First-principles data

[DD-PBE0 on HSE06 geometries] AlN (aluminum nitride), Ca-Y pair (Ca_Al–Y_Al), charge +1, spin 1, about Cs symmetry, nucleus: Al with 4 N at 1.85 to 1.95 Å, 1.95 Å from the atom with the most spin, mean of 2 alike: quadrupole coupling eQVzz/h of ²⁷Al = 9.64 MHz, net spin on the atom (in its Voronoi cell) = -0.001 electrons
[PBEsol on HSE06 geometries] α-aluminum oxide, F-Ge pair (F_O–Ge_Al), charge -1, spin 1/2, about C1 symmetry, nucleus: Al with 6 O at 1.87 to 2.03 Å, 3.03 Å from the atom with the most spin (remark: this charge is never the stable one): quadrupole coupling eQVzz/h of ²⁷Al = 2.98 MHz, net spin on the atom (in its Voronoi cell) = 0.048 electrons